Computed values

When ZnScSe (space group P4/nmm) is calculated with r²SCAN, from the optical spectrum, the plasma frequency ω_p of the free electrons is 4.85 eV.
When Zr6S (space group F222) (wavelength: 633, thickness: 10) is calculated with r²SCAN, from the optical spectrum, the plasma frequency ω_p of the free electrons is 1.06 eV.
We ran r²SCAN, from the optical spectrum on LaZrN2 (space group Fd-3m) and found that its plasma frequency ω_p of the free electrons is 4.67 eV.
We ran r²SCAN, from the optical spectrum on MgSc3CO3 (space group Pm-3m) and found that its plasma frequency ω_p of the free electrons is 4.13 eV.
When delta-TaN (space group Fm-3m) is calculated with r²SCAN, from the optical spectrum, the plasma frequency ω_p of the free electrons is 10.99 eV.
When Th2SBr2 (space group R-3m) is calculated with r²SCAN+rVV10, from the optical spectrum, the plasma frequency ω_p of the free electrons is 3.55 eV.
When CsLiYTe3 (space group Cmcm) is calculated with r²SCAN, from the optical spectrum, the plasma frequency ω_p of the free electrons is 1.81 eV.
When SrTa3O8 (space group Amm2) is calculated with r²SCAN, from the optical spectrum, the plasma frequency ω_p of the free electrons is 2.55 eV.